Simulation summary

Calculations on the L12 zirconium trialuminide (111) surface with r2SCAN meta-GGA yield a work function of 4.39 eV. Experimentally, ZrAl3 (phase not stated) has a work function of 3.31 eV (1400 K, approximate). With r2SCAN meta-GGA, we obtain for the YRhGa (201) surface (space group Pnma) a work function of 3.57 eV.